DFT results

Fe on Al's site in wurtzite AlN (space group P63mc) (charge +1, spin 2, about C3v symmetry) was studied in r²SCAN on HSE06 geometries, where its total net spin on aluminum atoms equals 0.13 electrons, its total net spin on iron atoms equals 3.44 electrons and its total net spin on nitrogen atoms equals 0.43 electrons.